First-principles data

DFT-r2SCAN gives BaCuGa (space group P-6m2) (remark: the magnetic order is undecided) a net spin moment of 0.21 Bohr magnetons per atom.
r²SCAN+rVV10 predicts that pyrochlore Bi2Sn2O7 (space group Fd-3m) has a shear elastic modulus of 81 GPa and a Young's modulus E of 211 GPa.
DFT-HSE06 predicts that SrCaAl4O8 (space group P21) has a calculated bandgap of 5.94 eV.
DFT-r2SCAN gives tetragonal Ni4ScAs2 (space group P4_2/mnm) a bulk modulus B_0 of 169 GPa.
DFT-r2SCAN predicts that orthorhombic Ni2Se (space group Cmcm) has a mass density of 6.78 g/cm^3, an energy above the convex hull of competing phases of 50 meV per atom, a cohesive energy E_c of 4.14 eV/atom and a DOS at E_F of 0.68 per eV per atom.
DFT-r2SCAN gives the tetragonal Ti3Zr4HfPb8O24 (100) surface (space group I4mm) (remark: perhaps lowered by a distortion) a specific surface energy of 0.87 J/m^2.
r²SCAN+rVV10 predicts that Nb5CuSn3 (space group P63/mcm) has a net spin moment of 0.00 Bohr magnetons per atom.
r²SCAN+rVV10, against HSE06's band edges predicts that Fe on Al's site in AgCd2AlTe4 (space group I-42m) has an acceptor level above the VBM of 0.97 eV and an ionization energy of the deepest defect level, measured from the nearer band edge of 0.85 eV.
DFT-r2SCAN predicts that Ni3S8 (space group R-3) (remark: the magnetic order is undecided) has a maximum local magnetic moment of 1.10 Bohr magnetons, a magnetization of 0.07 T, a spin polarization ratio at the Fermi energy (absolute value) of 27 % and a lowest energy among non-FM spin configurations, referenced to FM of -25 meV per magnetic atom.
DFT-HSE06 predicts that monoclinic V24InBi7O72 (space group C2) has a calculated band-gap energy (incl. SOC) of 3.80 eV.
DFT-r2SCAN predicts that triclinic Ga7BiSi8O28 (space group P1) has a volume of 11.3 Å³ per atom.
r²SCAN+U predicts that the (11-1) surface of ZrVO4 (space group P2/c) has a specific surface energy of 1.01 J/m^2.
r²SCAN+rVV10 predicts that the K2NiF4-type HfSr2O4 (101) surface has a specific surface energy of 1.30 J/m^2.
DFT-r2SCAN predicts that hexagonal Cu3Mg2Ge (space group P6_3/mmc) has a shear elastic modulus of 63 GPa and a Young's modulus E of 158 GPa.
DFT-r2SCAN gives tetragonal Ga4ZnIr5 (space group P4/mmm) a shear elastic modulus of 95 GPa and a Young's modulus E of 253 GPa.
r²SCAN+rVV10 gives the (110) surface of LaMg3 (space group Fm-3m) a specific surface energy of 1.02 J/m^2.